crystal & case & method & remark & result \\
\hline
PSG with a 1:8 P:Si atomic ratio (modeled as Si32P4O74) & reaction Si-O + H2 → Si-H + H-O of one molecule with one Si-O bond, one representative site, d(Si–O) = 1.63 Å, ∠Si–O–Si = 130°, attacked Si bound to 4 O, leaving O to 2 Si & r2SCAN+rVV10 & this method missed its lab check on reaction energies; the glass is a bond-switching model & free energy of reaction (each gas at 1 bar, 25 °C) 1.98 eV; free energy of reaction (each gas at 1 bar, 400 °C) 2.43 eV; free energy of reaction (each gas at 1 bar, 900 °C) 3.03 eV \\
hydroxylated m-ZrO2(-111) with 4.5 bridging OH/nm² & reaction O-H* + Hf(NMe2)4 → O-Hf(NMe2)3* + HNMe2 (Hf(NMe2)4 = tetrakis(dimethylamido)hafnium) at a full inhibitor layer of butylphosphonic acid (bound by BuPO3H2 + OH* → PC4H10O3* + H2O; 4.5 per nm²), 10 Pa gas pressure, 1.33 nm² cell & transition-state theory on r2SCAN+rVV10 & not checked against measurements; from a constrained structure, not a true saddle; the final products' energy is unknown; the reference layer relaxed to a lower form; with estimated vibrations & log10 of the net rate per site in s⁻¹, ignoring competing reactions (150 °C) -130.2; log10 of the net rate per site in s⁻¹, ignoring competing reactions (250 °C) -106.9; log10 of the net rate per site in s⁻¹, ignoring competing reactions (350 °C) -91.1 \\